{"formula": "OH/H-terminated Si(100)-(2×1) (one of each per dimer, all OH on the same side of the dimer row)", "case": "reaction O-H* + O-InMe2* → (O)2InMe* + CH4 (later ligand exchange; following O-H* + InMe3 → O-InMe2* + CH4; the grafted In is bonded to one O and one OH of the surface), 1.18 nm² cell", "xc": "RPBE//r²SCAN+rVV10", "remark": "not checked against measurements", "reaction energy ΔE with the products at infinite separation [eV]": -0.30, "ΔE to the adsorbed products (before desorption) [eV]": -0.25, "gaseous product desorption energy [eV]": -0.06}
{"formula": "Al₇BN₈", "sg": "Cm", "case": "Pd dopant on an Al site, an ordered alloy, on the 4b site with 4 N neighbours at a mean 1.90 Å, in the growth that favours it most, with chemical potentials relative to the elements of -0.13 eV for Pd and -2.23 eV for Al", "xc": "r²SCAN with HSE06 band edges", "remark": "the host itself is unstable; the chemical potentials are unsure; not checked against measurements", "E_f(q = +3, E_F = E_VBM) [eV]": 1.00, "E_f(q = +2, E_F = E_VBM) [eV]": 1.99, "E_f(q = +1, E_F = E_VBM) [eV]": 3.19, "E_f(q = 0, E_F = E_VBM) [eV]": 4.62, "E_f(q = -1, E_F = E_VBM) [eV]": 7.13, "E_f(q = -2, E_F = E_VBM) [eV]": 10.29}
{"formula": "a Si dangling bond (backed by two Si and one O) near the interface of SiO2 on Si(001) (model 3)", "case": "0.7 Å into the Si from interface 2, total charge 0, reaction: Si-H + H′2 → Si-H′ + HH′", "xc": "RPBE", "remark": "one path at one site in one model; the products have a lower arrangement; the same calculation in HSE06 missed its lab check", "reverse reaction barrier [eV]": 1.34, "ΔE = E_final − E_initial [eV]": -0.01}
{"formula": "a Ga vacancy near the interface of SiO2 on the polar faces of GaN", "case": "6.0 Å into the GaN from interface 1, the Ga face, (0001), of GaN against SiO2, at a site bonded to 4 N", "xc": "TASK", "remark": "one site in one model; not converged with the cell's size; an unsure charge correction; the same calculation in HSE06 missed its lab check", "effective correlation energy U_eff at charge state -1 [eV]": 0.15, "effective correlation energy U_eff at charge state -2 [eV]": 0.61}